Simulation summary

When neutral H in an interstitial position in Mg2Ag3In in #65 (vs. pure elements, 36 atoms/cell) is calculated with PET-OMAD-S (machine-learned potential), the defect formation energy is 0.44 eV.
We ran PBEsol on a Te dopant on an As site in chalcopyrite ZnGeAs2 in #122 (1-in-16 replacement) and found that its calculated gap between filled and empty levels is 0.000 eV.
When Al9Ni4Pt2 in R3 is calculated with r2SCAN, the volume is 14.4 Å³/atom.
We ran HSE06 on IrIn3 in #62 and found that its density of states within about 0.4 eV of the Fermi level is 0.296 states/eV per atom.